First-principles data

subsurface interstitial N under the Si-terminated NiSi2(111) surface, the most weakly bound atom of an adsorbed layer of 5.9 N atoms/nm² (3 per cell), with the others left on the surface, most stable site up to 2.58 Å deep; rev-vdW-DF2 (remark: the layer reconstructs the surface, and other reconstructions may be lower); frozen-host frequency of the lowest-lying of the three vibrational modes of the nitrogen atom 388 cm⁻¹; middle of the three vibrational frequencies of N (host atoms fixed) 625 cm⁻¹; largest of the three nitrogen vibration frequencies in the rigid-lattice approximation 688 cm⁻¹
transition state for diffusion of N into the Si-terminated hexagonal MoSi2(10-11) surface, 9.8 nitrogen atoms per square nanometre adsorbed (7 per cell), the most weakly bound one between its most stable site up to 2.15 Å deep and its most stable site 2.15 to 4.3 Å deep, the others staying on the surface; rev-vdW-DF2 (remark: the layer reconstructs the surface, and other reconstructions may be lower); lower frequency of the two N modes orthogonal to the reaction coordinate in a rigid host 444 cm⁻¹; higher of the two N vibrational frequencies perpendicular to the path (host atoms fixed) 742 cm⁻¹
subsurface interstitial N under the ferromagnetic Co(0001) surface, the most weakly bound atom of an adsorbed layer of 10.5 N atoms/nm² (5 per cell), with the others left on the surface, most stable site 2.15 to 4.3 Å deep; rev-vdW-DF2; frozen-host frequency of the lowest-lying of the three vibrational modes of the nitrogen atom 558 cm⁻¹; middle of the three vibrational frequencies of N (host atoms fixed) 576 cm⁻¹; largest of the three nitrogen vibration frequencies in the rigid-lattice approximation 583 cm⁻¹
subsurface interstitial N under the Ru(10-11) surface, the most weakly bound atom of an adsorbed layer of 10.6 N atoms/nm² (7 per cell), with the others left on the surface, most stable site up to 2.15 Å deep; rev-vdW-DF2; frozen-host frequency of the lowest-lying of the three vibrational modes of the nitrogen atom 630 cm⁻¹; middle of the three vibrational frequencies of N (host atoms fixed) 632 cm⁻¹; largest of the three nitrogen vibration frequencies in the rigid-lattice approximation 772 cm⁻¹